{"compound": "oxygen vacancy in amorphous In–Ga–Zn–O (In:Ga:Zn = 5:1:6)", "system": "E_F at CBM, ½O2 as reference state, 162-atom structure no. 5", "method": "r2SCAN", "remark": "a learned potential made the glass; not checked against measurements", "formation energy of the energetically most favourable site, charge +2 [eV]": 1.86, "formation energy of the energetically most favourable site, charge 0 [eV]": 2.83}
{"compound": "hydroxylated monoclinic ZrO2(-111), with 4.5 bridging OH per nm²", "system": "reaction O-H* + MoCl5 → O-MoCl4* + HCl at a full inhibitor layer of butylphosphonic acid (bound by BuPO3H2 + OH* → PC4H10O3* + H2O; 4.5 per nm²), less one molecule per cell,, 1.33 nm² cell, gas at 10 Pa", "method": "transition-state theory on optB88-vdW//r2SCAN+rVV10", "remark": "not checked against measurements; an unconfirmed saddle; the reference layer relaxed to a lower form; with estimated vibrations", "base-10 logarithm of the unimolecular rate constant from the adsorbed state in s⁻¹ at 400 °C": -0.2}
{"compound": "vacuum-separated HfO2 (110) slab containing 6 cation planes and constructed from the tetragonal structure (space group P42/nmc)", "system": "1 oxygen per 26 Å² of each face exchanged for 2 fluorine apiece, indices for lattice parameters 3.6, 3.6 and 5.2 Å", "method": "r2SCAN+rVV10", "remark": "not checked against measurements; it may have no barrier to the lower form; only metastable", "mean cation–F bond length for 2-coordinate F on the higher-vacuum-level side [Å]": 2.13, "avg. F Bader charge (bound to 2 cations, higher-E_vac face) [e]": -0.75, "mean cation–O bond length for 2-coordinate O on the higher-vacuum-level side [Å]": 1.96, "avg. O Bader charge (bound to 2 cations, higher-E_vac face) [e]": -1.18, "mean cation–O bond length for 3-coordinate O on the higher-vacuum-level side [Å]": 2.13, "avg. O Bader charge (bound to 3 cations, higher-E_vac face) [e]": -1.34}
{"compound": "reduced-density amorphous InGaZnO4 (ρ = 5.24 g cm⁻³)", "system": "Ga atom (neighbours O at 1.84, 1.85 and 1.95 Å; H at 1.57 Å; nearest metal Ga at 3.10 Å; 1.57 Å from the defect) at an O vacancy holding one H (charge +1; as H on metal; the missing O was bonded to 2 Ga and 1 Zn; nearest metals Ga at 1.9 Å, Zn at 2.7 Å, Ga at 3.1 Å, Zn at 3.2 Å and Ga at 3.3 Å)", "method": "LAK on r2SCAN geometries", "remark": "such values missed their lab check; a learned potential made the glass; the sign means little, as η is near 1", "C_Q (e²qQ/h) of ⁷¹Ga [MHz]": 19.4, "EFG tensor asymmetry": 0.98}
{"compound": "In-Ga-Zn oxide (amorphous, 1:2:1 metal atomic ratio)", "system": "O atom (neighbours Ga at 1.82 Å (which has 3 O), Zn at 1.88 Å (4 O), Zn at 2.06 Å (4 O); 3.15 Å from the defect) at an O vacancy (charge +1; the missing O was bonded to 1 In, 2 Ga and 1 Zn; nearest metals Ga at 1.9 Å, Zn at 2.0 Å, In at 2.3 Å, Ga at 2.5 Å and Ga at 3.1 Å)", "method": "HSE06 on r2SCAN geometries", "remark": "a learned potential made the glass; this form is never the stable one in HSE06", "s-projected atomic spin population (PAW sphere) [electrons]": 0.003, "α minus β p-electron population in the atom's PAW sphere [electrons]": 0.060}
{"compound": "gas-phase reaction ScCp2(nPr) → ScCp2 + nPr", "method": "a collision-limit estimate on ωB97M-V//PBE0-D3(BJ)", "remark": "not checked against measurements", "upper-limit estimate of log10(k_∞ / s⁻¹) at T = 200 °C": -6.5, "upper-limit estimate of log10(k_∞ / s⁻¹) at T = 300 °C": -1.8, "upper-limit estimate of log10(k_∞ / s⁻¹) at T = 400 °C": 1.5}
{"compound": "gas-phase dissociative electron attachment e⁻ + SnCl3(acac) → SnCl2(acac) + Cl⁻", "system": "acac: acetylacetonato", "method": "PBE0-D3(BJ)//ωB97X-D3(BJ)", "remark": "not checked against measurements", "reaction threshold energy from thermochemistry at 0 K [eV]": -0.10}
{"compound": "outward diffusion of B at the ferromagnetic Co(0001) surface", "system": "2.1 at./nm² of B, subsurface-to-surface migration between the most stable sites, starting depth up to 2.15 Å", "method": "RPBE + harmonic transition-state theory on rescaled rev-vdW-DF2 geometries and vibrations", "remark": "not checked against measurements", "log₁₀(k/s⁻¹) at 200 °C": -2.6, "log₁₀(k/s⁻¹) at 300 °C": 0.1, "log₁₀(k/s⁻¹) at 400 °C": 2.0}